First-principles data

With transition-state theory on HSE06-D3(BJ)//r2SCAN+rVV10 with a ωB97M-V cluster correction, we obtain for the reaction O-H* + InMe3 → O-InMe2* + CH4 (first ligand exchange) on amorphous SiO2 surface with 4.1 OH groups per square nanometer (A_cell = 1.45 nm²) (remark: r2SCAN+rVV10 missed its lab check on barriers; one patch of a glass that a learned potential made) a log10 reaction rate (s⁻¹ per free site, from the gas, 1 Torr, 400 °C) of 4.2, a common logarithm of the rate coefficient in s⁻¹ for reaction from the adsorbed state at T = 100 °C of 9.9, a common logarithm of the rate coefficient in s⁻¹ for reaction from the adsorbed state at T = 200 °C of 10.5, a common logarithm of the rate coefficient in s⁻¹ for reaction from the adsorbed state at T = 300 °C of 10.9 and a common logarithm of the rate coefficient in s⁻¹ for reaction from the adsorbed state at T = 400 °C of 11.1.
Calculations on the gas-phase reaction SbH2(OEt) → SbH + EtOH with ωB97M-V//PBE0-D3(BJ) (remark: not checked against measurements) yield an enthalpy change of the reaction at 298 K of 95.5 kJ mol⁻¹, a ΔG_rxn at 298 K and 1 bar of 52 kJ mol⁻¹, a ΔG_rxn at 500 K and 1 bar of 22 kJ mol⁻¹ and a ΔG_rxn at 700 K and 1 bar of -8 kJ mol⁻¹.